DFT results

HfTaV in No. 156 by LDA → mean density of states in a window of roughly ±0.4 eV centred on EF 1.454 states/eV per atom, largest atomic spin magnetic moment 0.000 Bohr magnetons
PtNiCu2Al6 in Cm, Ir substituting for Pt, 1 in 4 by r²SCAN → mean density of states in a window of roughly ±0.4 eV centred on EF 0.210 states/eV per atom
VIr2Al8 in Immm by r2SCAN-L → mean density of states in a window of roughly ±0.4 eV centred on EF 0.209 states/eV per atom
ZrTa₃Ir₄Si₄ in No. 6 by rev-vdW-DF2 → mean density of states in a window of roughly ±0.4 eV centred on EF 0.410 states/eV per atom
hexagonal Ni₃In, Si at the Ni position (Si(Ni)), on 1 of 18 sublattice sites by GGA-PBEsol → mean density of states in a window of roughly ±0.4 eV centred on EF 0.917 states/eV per atom, largest atomic spin magnetic moment 0.000 Bohr magnetons
Nb₄ZnAlC₂ in No. 187, W at the Nb position (W(Nb)) (site 1 of 2), on 1 of 16 sublattice sites by r2SCAN+SOC → mean density of states in a window of roughly ±0.4 eV centred on EF 0.437 states/eV per atom
Sc₆GeS₅ in No. 12 by HISS → mean density of states in a window of roughly ±0.4 eV centred on EF 0.340 states/eV per atom
ordered Sn₀.₁₈₇₅Si₀.₃₁₂₅Ge₀.₅ in No. 6, B at the Si position (B(Si)) (site 3 of 5), on 1 of 10 sublattice sites by GGA-PBEsol → mean density of states in a window of roughly ±0.4 eV centred on EF 0.115 states/eV per atom
Hf₃Rh₄In in No. 166 by r²SCAN → mean density of states in a window of roughly ±0.4 eV centred on EF 0.653 states/eV per atom
Cu₃SbS₄ in No. 31, Pb at the Sb position (Pb(Sb)), on 1 of 4 sublattice sites by r2SCAN-L → mean density of states in a window of roughly ±0.4 eV centred on EF 0.359 states/eV per atom
Hf₂O in No. 58 by GGA-PBEsol → mean density of states in a window of roughly ±0.4 eV centred on EF 0.369 states/eV per atom, VRH shear modulus G 117.0 GPa, polycrystalline Young's modulus (Hill) 289.5 GPa, Poisson's ratio (Voigt–Reuss–Hill average) 0.237, vL (polycrystal) 4.957 km/s, transverse elastic wave velocity in the polycrystal 2.911 km/s
MnAl₆ in No. 63 by optPBE-vdW → mean density of states in a window of roughly ±0.4 eV centred on EF 0.346 states/eV per atom